tetragonal Ba2CaPd4Bi3 (space group P-4m2) / r²SCAN+rVV10 / magnitude of the Ca quadrupole coupling constant: 3.38 MHz / highest zero-field quadrupole resonance frequency of the Ca nuclei: 0.723 MHz
tetragonal La2Rh4Ge3Bi (space group P-4m2) / r2SCAN / ΔH_f: -0.82 eV per atom
ZrTi2NiPd3As4 (space group Pm) / r2SCAN / 4d orbital population per Pd atom (occupied states): 9.2 / palladium 4d band centre (filled states only, Fermi level at zero): -3.74 eV / 4s orbital population per As atom (occupied states): 1.6 / arsenic 4s band centre (filled states only, Fermi level at zero): -12.11 eV / 4p orbital population per As atom (occupied states): 3.8 / arsenic 4p band centre (filled states only, Fermi level at zero): -4.21 eV
monoclinic SrBe2H6 (space group C2/m) / r2SCAN / volume: 9.6 A^3/atom
triclinic C10H14ClMnN5O5 (space group P-1) / r²SCAN+rVV10 / m_h at 4° to [100]: 44 m_e
monoclinic CrFe2SnC (space group C2/m) / r2SCAN / logarithmic derivative of the magnetic moment with respect to volume: 1.40 / bulk modulus B: 125 GPa
Y6SbAs2Se3 (space group C2/m) / r²SCAN+rVV10 / nearest-neighbour Y–As distance: 2.84 Å / nearest-neighbour Y–Se distance: 2.87 Å / nearest-neighbour Y–Sb distance: 2.97 Å
rhombohedral MoPd2Au (space group R-3m) / r2SCAN / N(E_F): 1.00 per eV per atom
YPt3Ga3 (space group R-3) / r2SCAN / spectral reflectance R(λ) at 450 nm: 50 % / spectral reflectance R(λ) at 550 nm: 51 % / spectral reflectance R(λ) at 633 nm: 55 % / spectral reflectance R(λ) at 650 nm: 55 %
tetragonal Ti5RhIr4 (space group P4/mmm) / r2SCAN / interband part of Im ε(ω) at a photon energy of 3 eV: 24 / interband part of Im ε(ω) at a photon energy of 5 eV: 14
BaNi2Sn2O7 (space group I4/mmm) / r²SCAN+U / compression modulus: 166 GPa
Sr2CoTiO6 (space group Fm-3m) / r²SCAN+U / ∂E_g/∂p: -4.0 meV/GPa / computed bandgap volume deformation potential α_V: 0.74 eV / computed volume deformation potential of the minimum direct band gap: 0.74 eV / logarithmic derivative of the magnetic moment with respect to volume: 1.88 / bulk modulus B: 185 GPa
orthorhombic Li2PdCl5 (space group Cmcm) / r²SCAN+rVV10 / interband part of Im ε(ω) at a photon energy of 3 eV: 4.2 / interband part of Im ε(ω) at a photon energy of 5 eV: 0.93
tetragonal Ti2ZnIn (space group I4/mmm) / r2SCAN / volume-normalised absorption cross-section of a small spherical particle in water over 400–700 nm: 15 μm²/μm³ / volume-normalised absorption cross-section of a small spherical particle in water over 700–1350 nm: 5.0 μm²/μm³
tetragonal ordered Hf0.5Ti0.5FeRhAl (space group P-4m2) / r2SCAN / E_hull: 38 meV per atom / cohesive energy (E_coh): 5.49 eV per atom / crystal density: 9.07 g/cc / energy of formation including the spin-orbit interaction: -0.692 eV per atom
triclinic CuCo2(AsO4)2 (space group P-1) / r²SCAN+U shifted to the HSE06 gap / refractive index (589 nm, 22° from c): 1.81 / refractive index for 589 nm light polarised at an angle of 19° to the b-axis: 1.91 / n(589 nm) at 45° from the a axis: 1.97
Ba2PdIrO6 (space group I4/m) / r2SCAN / electron density-of-states effective mass: 4.2 m_e / CB effective density of states at room temperature: 2.2e+20 cm⁻³ / energy offset of the next same-spin conduction band: 0.18 eV / hole effective mass: 2.2 m_e / effective hole mass for density of states calculations: 2.8 m_e / valence band effective density of states N_v at room temperature: 1.2e+20 cm⁻³
Zn2AlO2N (space group Cmc21) / r2SCAN / conduction-band effective mass along a: 0.28 m_e / electron m* (∥ c): 0.29 m_e / electron mass parallel to the b-axis: 0.29 m_e
hexagonal Hf2Be17 (space group P6_3/mmc) / r2SCAN / spectral reflectance R(λ) at 450 nm: 53 % / spectral reflectance R(λ) at 550 nm: 49 % / spectral reflectance R(λ) at 633 nm: 52 % / spectral reflectance R(λ) at 650 nm: 52 %
CaLaAuSn (space group F-43m) / r2SCAN / C11: 93.3 GPa / C12: 36.9 GPa / C44: 21.9 GPa
CsZnNpSe3 (space group Cmcm) / r²SCAN+rVV10 / m_e*: 0.55 m_e
ScCo4Al3 (space group P4/mmm) / r2SCAN / 3d orbital population per Sc atom (occupied states): 2.1 / scandium 3d band centre (filled states only, Fermi level at zero): -2.46 eV / 3d orbital population per Co atom (occupied states): 8.0 / cobalt 3d band centre (filled states only, Fermi level at zero): -1.91 eV / 3p orbital population per Al atom (occupied states): 2.4 / aluminum 3p band centre (filled states only, Fermi level at zero): -3.79 eV
YCu2 (space group P6/mmm) / r2SCAN / ΔH_f: -0.24 eV per atom
monoclinic KLu5S8 (space group C2/m) / r²SCAN+rVV10 / splitting of the top two valence bands: 0.00 eV